We ran r2SCAN+rVV10 on La$_{2}$SnO$_{4}$ [P2$_{1}$/c, #14] and found that its formation energy is -3.0 eV per atom.
We ran r2SCAN+rVV10 on Co2Sb2Se5 [P21/m] and found that its formation energy is -0.2 eV per atom.
We ran r2SCAN+U on LuCr$_{2}$Mo$_{5}$O$_{12}$ [P1, #1] and found that its formation energy is -2.3 eV per atom.
We ran r2SCANh on GaTiSbO6 [P-421m] and found that its formation energy is -2.3 eV per atom.